cubic rhodium (Rh) in Fm-3m, #225, Ar interstitial migration, highest-energy TS for 3D migration, Ar neighbors: 7 Rh by r2SCAN => lower local-mode energy ħω_⊥ of argon transverse to the path (frozen host) 47 meV, higher vibrational energy ħω of Ar perpendicular to the migration path (host atoms fixed) 47 meV
cubic nickel monoaluminide (NiAl) in Pm-3m, #221, V_Ni–Ar complex, Ar coordinated by 8 Al and 6 Ni by r2SCAN => Ar vibrational energy ħω (lowest of three modes, frozen host lattice) 25 meV, ħω_2 of Ar in the frozen host (ω1 ≤ ω2 ≤ ω3) 25 meV, highest vibrational mode energy ħω of Ar (host atoms fixed) 25 meV
cubic titanium nitride (TiN) in Fm-3m, #225, Ar at an interstitial site, another low site, Ar takes a site of N and pushes that atom out, Ar next to 4 N and 6 Ti, host N displaced off the lattice sites, 0.55 Å from the nearest ideal N site by r2SCAN => Ar vibrational energy ħω (lowest of three modes, frozen host lattice) 42 meV, ħω_2 of Ar in the frozen host (ω1 ≤ ω2 ≤ ω3) 42 meV, highest vibrational mode energy ħω of Ar (host atoms fixed) 49 meV
cubic ruthenium aluminide (RuAl) in Pm-3m, #221, V_Al–Ar complex, 7 Al and 7 Ru around Ar, with one Ru hop giving V_Ru + Ru_Al by r2SCAN => Ar vibrational energy ħω (lowest of three modes, frozen host lattice) 23 meV, ħω_2 of Ar in the frozen host (ω1 ≤ ω2 ≤ ω3) 24 meV, highest vibrational mode energy ħω of Ar (host atoms fixed) 24 meV